First-principles data

a RbLaSe2(10-11)/SrMg2As2(10-11) stack, fit 2 was studied in r2SCAN+rVV10, where its work of separation equals 0.664 J/m², its shortest distance across equals 2.53 Å and its interface dipole equals -0.311 eV.
Within r2SCAN+rVV10, a Tc(10-11)/Cu(111) stack, fit 4 is found to have a work of separation of 4.15 J/m², a shortest distance across of 2.46 Å and a contact potential of -0.0503 eV.
Within r2SCAN+rVV10, a Pt(110)/CoAl2O4(110) stack, fit 2 (remark: this method failed a lab check: work of separation) is found to have a work of separation of 1.58 J/m².
TiN(001)/ZrO2(210) (polar orthorhombic hafnia structure) was studied in r2SCAN+rVV10 (remark: this method failed a lab check: a work of adhesion's change between two substrates), where its work of separation equals 1.17 J/m², its work of adhesion (at most twice the metal's surface energy) equals 1.17 J/m² and its contact angle equals 110 degrees.
Pm-3m AuZn(100) on Fm-3m Cu(100), fit 4 was studied in r2SCAN+rVV10, where its work of separation equals 2.89 J/m², its shortest distance across equals 2.36 Å and its contact potential equals -0.304 eV.
Within r2SCAN+rVV10, P6422 TaSi2(10-10) on Im-3m W(110) is found to have a work of separation of 4.39 J/m², a shortest distance across of 2.38 Å and a contact potential of -0.490 eV.
a Ti2C(100)/AgInS2(101) stack was studied in r2SCAN+rVV10 (remark: this method failed a lab check: work of separation), where its work of separation equals 2.43 J/m².
Within r2SCAN+rVV10, a ZrC(100)/Ba3W2O9(11-20) stack (remark: this method failed a lab check: work of separation) is found to have a work of separation of 0.569 J/m².
a SrBi2O4(100)/PdSe2(001) stack was studied in r2SCAN+rVV10, where its work of separation equals 0.328 J/m², its shortest distance across equals 3.40 Å and its interface dipole equals -0.342 eV.
an AlP(100)/MgS(100) stack was studied in r2SCAN+rVV10, where its work of separation equals 0.676 J/m², its shortest distance across equals 2.31 Å and its interface dipole equals 1.40 eV.
Within r2SCAN+rVV10, Ag(111)/Hf-terminated SrHfO3(101) (orthorhombic perovskite structure) (remark: this method failed a lab check: a work of adhesion's change between two substrates) is found to have a work of separation of 0.940 J/m², a work of adhesion (at most twice the metal's surface energy) of 0.943 J/m² and a contact angle of 104 degrees.
P63mc MgTe(10-10) on P21/c La2SiO5(100) was studied in r2SCAN+rVV10, where its work of separation equals 1.14 J/m², its shortest distance across equals 1.95 Å and its interface dipole equals 2.92 eV.
Within r2SCAN+rVV10, a Ta3AlC2(0001)/TiSi2(010) (Fddd) stack, fit 2 is found to have a work of separation of 4.15 J/m², a shortest distance across of 2.60 Å and a contact potential of 0.670 eV.
a RuAl(110)/ScPdSb(110) stack, fit 2 was studied in r2SCAN+rVV10 (remark: this method failed a lab check: work of separation), where its work of separation equals 2.83 J/m².
F-43m GaSb(110) on F-43m ZnTe(110) was studied in r2SCAN+rVV10, where its work of separation equals 1.07 J/m², its shortest distance across equals 2.59 Å and its interface dipole equals -0.0324 eV.
a MgSiAs2(110)/RbLuSe2(10-11) stack was studied in r2SCAN+rVV10, where its work of separation equals 0.406 J/m², its shortest distance across equals 2.36 Å and its interface dipole equals 1.60 eV.
Within r2SCAN+rVV10, a TiC(100)/LaTe(100) stack is found to have a work of separation of 1.37 J/m², a shortest distance across of 2.58 Å and a contact potential of 1.71 eV.
Pm-3m YPd3(111) on P63/mmc V2GaC(0001) was studied in r2SCAN+rVV10, where its work of separation equals 4.18 J/m², its shortest distance across equals 2.70 Å and its contact potential equals -0.728 eV.
bilayer Lu2CCl2 was studied in r2SCAN+rVV10, where its work of separation equals 0.240 J/m², its shear stiffness equals 11.8 GPa/nm and its gap between the layers' outermost nuclei equals 3.02 Å.
a BaSrTi2O6(100) [perovskite (110)]/BaMgF4(010) stack was studied in r2SCAN+rVV10, where its work of separation equals 0.817 J/m², its shortest distance across equals 2.55 Å and its interface dipole equals 0.140 eV.
Fm-3m ThO2(110) on Cmc21 ZrGeTe4(010) was studied in r2SCAN+rVV10, where its work of separation equals 0.360 J/m², its shortest distance across equals 3.32 Å and its interface dipole equals -0.469 eV.
a trigonal La2O3(0001)/Ba3P14(011) stack was studied in r2SCAN+rVV10, where its work of separation equals 0.363 J/m², its shortest distance across equals 2.67 Å and its interface dipole equals -0.236 eV.
Within r2SCAN+rVV10, Fm-3m YH2(111) on Pna21 ZnSiN2(100) (remark: this method failed a lab check: work of separation) is found to have a work of separation of 1.90 J/m².
a PbO(100)/SnO2(100) stack, fit 2 was studied in r2SCAN+rVV10, where its work of separation equals 0.357 J/m², its shortest distance across equals 3.04 Å and its interface dipole equals -1.24 eV.
a TiO(201)/bcc W(110) stack, fit 3 was studied in r2SCAN+rVV10, where its work of separation equals 3.61 J/m², its shortest distance across equals 2.13 Å and its contact potential equals -2.11 eV.
Within r2SCAN+rVV10, a ThOSe(001)/La2O2S(0001) stack, fit 2 is found to have a work of separation of 0.375 J/m², a shortest distance across of 3.10 Å and an interface dipole of 0.320 eV.
a Cu(100)/LaOF(001) stack was studied in r2SCAN+rVV10 (remark: this method failed a lab check: work of separation), where its work of separation equals 0.813 J/m².
a BaMg2As2(10-11)/Ag3AsSe3(11-20) stack, fit 2 was studied in r2SCAN+rVV10, where its work of separation equals 0.799 J/m², its shortest distance across equals 2.51 Å and its interface dipole equals -1.32 eV.
Within r2SCAN+rVV10, a Ta5N6(10-10)/CaMoO4(001) stack (remark: this method failed a lab check: work of separation) is found to have a work of separation of 2.64 J/m².
a NbO2(101)/Ca4As2O(001) stack was studied in r2SCAN+rVV10, where its work of separation equals 0.992 J/m², its shortest distance across equals 2.20 Å and its interface dipole equals 0.393 eV.
Within r2SCAN+rVV10, an YOF(0001)/NaYS2(10-11) stack, fit 3 is found to have a work of separation of 0.815 J/m², a shortest distance across of 2.15 Å and an interface dipole of -0.799 eV.
Within r2SCAN+rVV10, Im-3m Na(110) on P21/m MoTe2(001) is found to have a work of separation of 0.872 J/m², a shortest distance across of 3.04 Å and a contact potential of -1.77 eV.